DFT results

Compound	Symmetry	Case	Theory	Calculated max. energy gap near EF [eV]	Calculated energy gap between occupied and unoccupied states [eV]
Sn3PtS4Se4	P1	v(S) (q = 0) center (site 2 of 4), cell size N_atoms = 24	HSE06+D3(BJ)	0.419	0.419